Simulation summary

Crystal & Space group & System & Method & Remark & Result \\
\hline
4H-SiC & - & (B_C–As_Si) defect complex, on the quasi-cubic site of C and the quasi-cubic site of Si, net spin 1 μB at charge +1 and 0 μB at charge 0 & HISS + one-dimensional multiphonon theory with HSE06 coupling & near or past the s-wave limit, so it only shows fast capture; such values missed their lab check badly, and real capture can be far faster & σ_p(T = 300 K) for direct multiphonon capture of a hole at a defect of charge 0 6.4e-14 cm² \\
diamond cubic Si & Fd-3m & interstitial C next to interstitial F, net spin 1 μB at charge 0 and 0 μB at charge -1 & HSE06 + one-dimensional multiphonon theory & from an extrapolated curve; other routes probably dominate; such values missed their lab check badly, and real capture can be far faster & σ_p(T = 300 K) for direct multiphonon capture of a hole at a defect of charge -1 6e-22 cm²; σ_p(T = 150 K) for direct multiphonon capture of a hole at a defect of charge -1 8.6e-23 cm²; σ_p(T = 450 K) for direct multiphonon capture of a hole at a defect of charge -1 4.5e-21 cm²; hole capture coefficient C_p at 300 K by direct multiphonon capture, initial charge state -1 9.3e-15 cm³/s; E_a(σ_p) near 300 K, q = -1 before capture 0.11 eV \\